Simulation summary

1. monoclinic BeCs₂P₂Se₆ (space group No. 15): r²SCAN+rVV10 energy above the convex hull 0.0 meV/atom, atomization energy per atom 3.41 eV per atom, ρ 4.23 g/cm^3
2. hexagonal Pt₆SrB₂ (space group No. 191): DFT-r2SCAN unscreened Drude ħω_p 5.06 eV, smallest eigenvalue of the unscreened plasma frequency tensor 4.96 eV, lowest plasmon frequency 10.13 eV, −Re(ε)/Im(ε) at a wavelength of 633 nm 0.03, solar absorptance of an opaque sample 40 %, T_lum (film thickness 10 nm) 29 %
3. trigonal Ga₃Mg₄ (space group No. 147): DFT-r2SCAN plasma frequency ωp 5.04 eV, rms electron group velocity at EF 8.15 ×10⁵ m/s, ρ0 × λ 17.5 ×10⁻¹⁶ Ω m², ωp,min 3.60 eV, largest principal plasma frequency 7.09 eV, ρλ product along the best axis 10.3 ×10⁻¹⁶ Ω m²
4. orthorhombic CrCd₂NaF₈ (space group No. 65): r²SCAN+U VBM offset between the two spin channels 1.39 eV, energy of the other spin channel's band edge above the conduction band minimum 0.31 eV
5. YUSe4 (space group C2/m): r²SCAN+rVV10 in-plane conduction-band effective mass 5.6 m0, electron density-of-states effective mass 6.6 m0, CB effective density of states at 300 K 4.2e+20 per cm³, E(next same-spin CB) − E(lowest CB) 0.03 eV, effective mass (holes) 1.2 m0, in-plane hole mass 0.98 m0
6. C10H6Cl2N2S2 (space group P-1): r²SCAN+rVV10 rate of change of the band gap with pressure -136 meV/GPa, computed volume deformation potential of the band gap aV 1.72 eV, computed volume deformation potential of the minimum direct band gap 1.22 eV, bulk modulus B 12.6 GPa
7. tetragonal CuNbSc (space group No. 129): DFT-r2SCAN magnitude of CQ(Nb) 48.5 MHz, highest NQR transition frequency for Nb 8.08 MHz, principal component of the electric field gradient at the copper site -0.57 ×10²¹ V/m², EFG asymmetry (Cu) 0.00, magnitude of CQ(Cu) 3.04 MHz, highest NQR transition frequency for Cu 1.52 MHz
8. Zr10CoBi6 (space group P-31m): DFT-r2SCAN N(EF) with SOC 0.81 per eV per atom